| formula | case | functional | remark | net Bader charge of the reacting Ti atom at the TS [e] | net Bader charge of the reacting Si atom at the TS [e] |
|---|---|---|---|---|---|
| bare TiN(100) | reaction [C6H6N]* + SiH3(NSi2H6) → NSi2H6* + [C6H6N]SiH3* at a full inhibitor layer of aniline (bound by aniline → C6H6N* + ½ H2; 4.5 per nm²), less one molecule per cell,, 1.78 nm² cell | r²SCAN+rVV10 | an unconfirmed saddle | 1.93 | 2.86 |